Simulation summary

Al₂As₃Ga (#156) ([1-100] axis strained uniaxially by +0.8%) was studied in DFT-PBEsol, where its reciprocal of the direction-averaged inverse hole effective mass equals 0.183 m_0, its E(ε) − E(0) equals 0.466 meV per atom and its applied uniaxial stress (σ > 0 for tension) equals 0.860 GPa.